{"formula": "RuW3", "sg": "P2/m, monoclinic", "xc": "PBE", "density [g/cm³]": 17.35, "mean distance to the nearest neighbour [Å]": 2.704, "lattice constant a [Å]": 2.753, "lattice constant b [Å]": 4.428, "lattice constant c [Å]": 5.211, "β of the conventional cell [°]": 100.4}
{"formula": "ZrSiO4 (zirconium(IV) silicate)", "sg": "P2, monoclinic", "observed": "ZrSiO4 (zircon, I41/amd): density = 4.56 g/cm³", "xc": "PBEsol", "density [g/cm³]": 3.232, "mean distance to the nearest neighbour [Å]": 1.719, "lattice constant a [Å]": 5.888, "lattice constant b [Å]": 5.596, "lattice constant c [Å]": 8.734, "β of the conventional cell [°]": 100.9}
{"formula": "VTaC2", "sg": "R-3m, rhombohedral", "xc": "PBEsol", "density [g/cm³]": 10.71, "mean distance to the nearest neighbour [Å]": 2.130, "lattice constant a [Å]": 3.051, "lattice constant c [Å]": 14.76, "mean distance from the Ta site to its 6 nearest neighbours [Å]": 2.187}
{"formula": "ZnMgO2", "sg": "R-3m, rhombohedral", "case": "R-3m atomic arrangement with 12% mixed pairs", "xc": "PBE", "density [g/cm³]": 5.104, "mean distance to the nearest neighbour [Å]": 2.142, "lattice constant a [Å]": 3.035, "lattice constant c [Å]": 59.54}
{"formula": "Pt3CoGeSi3", "sg": "Pm", "xc": "PBE", "density [g/cm³]": 11.27, "mean distance to the nearest neighbour [Å]": 2.402, "lattice constant a [Å]": 5.505, "lattice constant b [Å]": 3.567, "lattice constant c [Å]": 6.012, "β of the conventional cell [°]": 90.71}
{"formula": "AlLuBi2O6", "sg": "P4/mmm, tetragonal", "xc": "PBE", "density [g/cm³]": 9.076, "mean distance to the nearest neighbour [Å]": 2.107, "lattice constant a [Å]": 4.086, "lattice constant c [Å]": 7.847, "mean distance from the Lu site to its 6 nearest neighbours [Å]": 2.076}
{"formula": "GeO2", "sg": "Fm-3m", "observed": "GeO2 (rutile structure, P42/mnm): density = 6.279 g/cm³ (298 K)", "xc": "PBEsol", "density [g/cm³]": 6.379, "mean distance to the nearest neighbour [Å]": 2.068, "lattice constant a [Å]": 4.776, "shortest distance from Ge to another atom [Å]": 2.068}
{"formula": "Bi5SbSe6", "sg": "P3m1", "xc": "PBE+D3(BJ)", "density [g/cm³]": 7.877, "mean distance to the nearest neighbour [Å]": 2.921, "lattice constant a [Å]": 4.203, "lattice constant c [Å]": 22.61, "mean distance from the Se site to its first shell of neighbours [Å]": 3.017}
{"formula": "AgCsFCl", "sg": "P4/mmm, tetragonal", "xc": "PBEsol", "density [g/cm³]": 4.245, "mean distance to the nearest neighbour [Å]": 2.564, "lattice constant a [Å]": 4.745, "lattice constant c [Å]": 5.128, "mean distance from the Ag site to its 6 nearest neighbours [Å]": 3.092}
{"formula": "NbTaC2", "sg": "P3m1, trigonal", "xc": "PBE", "density [g/cm³]": 10.99, "mean distance to the nearest neighbour [Å]": 2.233, "lattice constant a [Å]": 3.169, "lattice constant c [Å]": 15.52, "mean distance from the C site to its 6 nearest neighbours [Å]": 2.241}
{"formula": "PtNbSi2", "sg": "Pmmm, orthorhombic", "xc": "PBEsol", "density [g/cm³]": 9.923, "mean distance to the nearest neighbour [Å]": 2.654, "lattice constant a [Å]": 3.242, "lattice constant b [Å]": 4.204, "lattice constant c [Å]": 4.226, "mean distance from the Nb site to its 12 nearest neighbours [Å]": 2.766}
{"formula": "GeSnS4", "sg": "I-4, tetragonal", "xc": "PBEsol", "density [g/cm³]": 3.475, "mean distance to the nearest neighbour [Å]": 2.256, "lattice constant a [Å]": 5.700, "lattice constant c [Å]": 9.403, "mean distance from the Sn site to its 4 nearest neighbours [Å]": 2.419}
{"formula": "TeMoN3F3", "sg": "Cm", "xc": "PBEsol", "density [g/cm³]": 3.217, "mean distance to the nearest neighbour [Å]": 1.670, "β of the conventional cell [°]": 110.6}
{"formula": "HfNb2TaC3", "sg": "R3m, rhombohedral", "xc": "PBE", "density [g/cm³]": 10.71, "mean distance to the nearest neighbour [Å]": 2.221, "lattice constant a [Å]": 3.171, "lattice constant c [Å]": 31.06, "mean distance from the Hf site to its 3 nearest neighbours [Å]": 2.264}
{"formula": "BiZn2Br", "sg": "P3m1, trigonal", "xc": "PBE+D3(BJ)", "density [g/cm³]": 5.708, "mean distance to the nearest neighbour [Å]": 2.681, "lattice constant a [Å]": 4.536, "lattice constant c [Å]": 6.853, "mean distance from the Bi site to its 4 nearest neighbours [Å]": 2.638}
{"formula": "Sn2LaTaO6", "sg": "R-3", "xc": "PBE", "density [g/cm³]": 6.864, "mean distance to the nearest neighbour [Å]": 2.124, "lattice constant a [Å]": 6.324, "lattice constant c [Å]": 13.69, "mean distance from the Sn site to its 3 nearest neighbours [Å]": 2.335}
{"formula": "TiSnS4", "sg": "Cmmm", "xc": "PBEsol", "density [g/cm³]": 3.888, "mean distance to the nearest neighbour [Å]": 2.424, "lattice constant a [Å]": 8.273, "lattice constant b [Å]": 8.379, "lattice constant c [Å]": 3.633, "mean distance from the Ti site to its 6 nearest neighbours [Å]": 2.409}
{"formula": "Pt3ReSSe7", "sg": "P3m1, trigonal", "xc": "rev-vdW-DF2", "density [g/cm³]": 9.130, "mean distance to the nearest neighbour [Å]": 2.506, "lattice constant a [Å]": 3.721, "lattice constant c [Å]": 20.58, "mean distance from the Re site to its 6 nearest neighbours [Å]": 2.495}
{"formula": "Cu2ThSi2", "sg": "I4/mmm, tetragonal", "observed": "a = 4.104, c = 9.864 Å (ThCr2Si2 type, X-ray diffraction)", "xc": "PBEsol", "density [g/cm³]": 8.534, "mean distance to the nearest neighbour [Å]": 2.531, "lattice constant a [Å]": 4.082, "lattice constant c [Å]": 9.701, "mean distance from the Cu site to its 4 nearest neighbours [Å]": 2.385}
{"formula": "ZrSc2CaO6", "sg": "R32, rhombohedral", "xc": "PBEsol", "density [g/cm³]": 4.332, "mean distance to the nearest neighbour [Å]": 2.029, "lattice constant a [Å]": 5.570, "lattice constant c [Å]": 13.58, "mean distance from the Ca site to its 3 nearest neighbours [Å]": 2.230}
{"formula": "TiZrHf2S8", "sg": "P-42m, tetragonal", "xc": "PBEsol", "density [g/cm³]": 5.398, "mean distance to the nearest neighbour [Å]": 2.446, "lattice constant a [Å]": 6.120, "lattice constant c [Å]": 6.181, "mean distance from the S site to its first shell of neighbours [Å]": 2.488}
{"formula": "ZnCdS2", "sg": "P3m1, trigonal", "case": "P3m1 atomic arrangement with 38% mixed pairs", "xc": "r2SCAN", "density [g/cm³]": 4.484, "mean distance to the nearest neighbour [Å]": 2.394, "lattice constant a [Å]": 3.966, "lattice constant c [Å]": 26.31}
{"formula": "CdHgTe2", "sg": "F-43m, cubic", "xc": "PBE", "density [g/cm³]": 6.498, "mean distance to the nearest neighbour [Å]": 2.864, "lattice constant a [Å]": 13.24}
{"formula": "MgB2ZrO6", "sg": "R-3, rhombohedral", "xc": "PBE", "density [g/cm³]": 3.810, "mean distance to the nearest neighbour [Å]": 1.538, "lattice constant a [Å]": 4.791, "lattice constant c [Å]": 15.34, "mean distance from the Mg site to its 6 nearest neighbours [Å]": 2.148}